Formula & Symmetry & System & Functional & Lowest zone-center optical phonon frequency (negative if imaginary) [1/cm] \\
\hline
tetragonal Cd2SSe & #115 & (001) in-plane biaxial strain of +4.5%, no out-of-plane cell relaxation & Stillinger-Weber (force field) & 112.7 \\
monoclinic PtGeSb2TeSe4 & #8 & - & PET-OMat-S (machine-learned potential) & -72.46 \\